First-principles data

Formula  Space group  System  Functional  Remark  log10 of the bromine solubility (atoms per host atom) at 100 °C  log10 of the bromine solubility (atoms per host atom) at 400 °C  log10 of the bromine solubility (atoms per host atom) at 800 °C
Ni  Fm-3m  interstitial Br, ferromagnetic, under 1 bar of Br2, if no compound forms  r2SCAN on rescaled RPBE geometries  not checked against measurements; the small cell strains the interstitial, raising its energy; this functional tends to overestimate metals' moments  -97.6  -55.9  -36.6
TiAlN2  I4_1/amd  Br_i, Br takes a site of N and pushes that atom out, under 1 bar of Br2, if no compound forms  PBEsol on rescaled r2SCAN geometries  not checked against measurements; the small cell strains the interstitial, raising its energy  -131.5  -75.1  -48.9
titanium aluminide  P4/mmm  Br_i, under 1 bar each of HBr and H2, if no compound forms  PBEsol on rescaled r2SCAN geometries  not checked against measurements; run without spin, though r2SCAN would give the crystal moments  -56.6  -33.9  -23.2
palladium  Fm-3m  Br at a vacancy trap site, vacancies in equilibrium, under 1 bar of Br2, if no compound forms  r2SCAN+rVV10 on rescaled r2SCAN geometries  not checked against measurements; run without spin, though r2SCAN would give the crystal moments  -17.2  -11.0  -8.0